- low-density a-InGaZnO₄ (ρ = 5.24 g/cm³), In atom (bonded to 4 O and 1 H; to 6 O without the defect; 1.87 Å from the defect) at interstitial H (charge -1; as H on metal; nearest metals In at 1.8 Å, In at 1.9 Å, Zn at 2.8 Å, Zn at 3.0 Å and Zn at 3.3 Å): HSE06 on r2SCAN geometries (remark: such values missed their lab check, which had only other elements; a learned potential made the glass; usually not the lowest form at this charge; includes a lasting rearrangement of the glass) ¹¹⁵In NMR quadrupolar coupling parameter C_Q 214 MHz
- amorphous In-Ga-Zn oxide (In:Ga:Zn = 3:1:2), In atom (bonded to 6 O; to 5 O without the defect; 2.81 Å from the defect) at interstitial H (charge +1; as a hydroxyl; nearest metals Zn at 2.5 Å, Ga at 2.5 Å, In at 2.6 Å, In at 2.8 Å and In at 2.9 Å): LAK on r2SCAN geometries (remark: such values missed their lab check, which had only other elements; a learned potential made the glass) ¹¹⁵In NMR quadrupolar coupling parameter C_Q -109 MHz
- amorphous In-Ga-Zn-O (In:Ga:Zn = 3:2:1), In atom (bonded to 5 O; 3.06 Å from the defect) at interstitial H (charge -1; as a hydroxyl; nearest metals Ga at 2.4 Å, In at 2.8 Å, In at 2.9 Å, In at 3.1 Å and Ga at 3.1 Å): HSE06 on r2SCAN geometries (remark: such values missed their lab check, which had only other elements; a learned potential made the glass; metals trap two of the electrons, and in HSE06 such forms are almost never as stable as charge +1; includes a lasting rearrangement of the glass) ¹¹⁵In NMR quadrupolar coupling parameter C_Q -194 MHz
- amorphous In-Ga-Zn-O (In:Ga:Zn = 5:1:6), In atom (with a share of the trapped electrons; neighbours O at 2.12, 2.14 and 2.25 Å; nearest metal In at 2.98 Å; 2.99 Å from the defect) at an O vacancy holding one H (charge -1; as H on metal; the missing O was bonded to 1 In, 1 Ga and 1 Zn; nearest metals Ga at 1.8 Å, Zn at 2.1 Å, In at 2.7 Å, In at 3.0 Å and Zn at 3.0 Å): r²SCAN (remark: such values missed their lab check, which had only other elements; a learned potential made the glass; it may ionize in a larger cell; metals trap two of the electrons, and in HSE06 such forms are almost never as stable as charge +1; includes a lasting rearrangement of the glass) ¹¹⁵In NMR quadrupolar coupling parameter C_Q 237 MHz, electric-field-gradient (EFG) asymmetry η 0.50
- amorphous In2O3, In atom (with a share of the trapped electrons; neighbours O at 2.12, 2.12, 2.14 and 2.20 Å; nearest metal In at 3.04 Å; 2.75 Å from the defect) at interstitial H (charge -1; as a hydroxyl; nearest metals In at 2.6 Å, In at 2.7 Å, In at 2.8 Å, In at 2.9 Å and In at 2.9 Å): LAK on r2SCAN geometries (remark: such values missed their lab check, which had only other elements; a learned potential made the glass; it may ionize in a larger cell; metals trap two of the electrons, and in HSE06 such forms are almost never as stable as charge +1; includes a lasting rearrangement of the glass; the sign means little, as η is near 1) ¹¹⁵In NMR quadrupolar coupling parameter C_Q -110 MHz, electric-field-gradient (EFG) asymmetry η 0.77
- amorphous In-Ga-Zn-O (In:Ga:Zn = 2:1:1), In atom (bonded to 5 O; 2.57 Å from the defect) at an O vacancy holding two H (charge +2; as one H on metal and a hydroxyl; the missing O was bonded to 3 In; nearest metals In at 1.9 Å, In at 2.1 Å, In at 2.3 Å, In at 3.1 Å and Ga at 3.3 Å): HSE06 on r2SCAN geometries (remark: such values missed their lab check, which had only other elements; a learned potential made the glass) ¹¹⁵In NMR quadrupolar coupling parameter C_Q 223 MHz
- amorphous In-Ga-Zn-O (In:Ga:Zn = 3:1:1), In atom (bonded to 5 O; to 6 O without the defect; 2.39 Å from the defect) at an O vacancy (charge 0; the missing O was bonded to 3 In and 1 Ga; nearest metals Ga at 1.6 Å, In at 1.8 Å, In at 2.4 Å, In at 2.7 Å and In at 3.4 Å): HSE06 on r2SCAN geometries (remark: such values missed their lab check, which had only other elements; a learned potential made the glass) ¹¹⁵In NMR quadrupolar coupling parameter C_Q -138 MHz
- amorphous In-Ga-Zn-O (In:Ga:Zn = 4:2:3), In atom (neighbours O at 2.07, 2.08, 2.10 and 2.13 Å; nearest metal Ga at 3.12 Å; 2.49 Å from the defect) at interstitial H (charge +1; as a hydroxyl; nearest metals Zn at 2.4 Å, In at 2.5 Å, Zn at 2.5 Å, In at 2.6 Å and In at 2.6 Å): HSE06 on r2SCAN geometries (remark: such values missed their lab check, which had only other elements; a learned potential made the glass) ¹¹⁵In NMR quadrupolar coupling parameter C_Q 193 MHz, electric-field-gradient (EFG) asymmetry η 0.58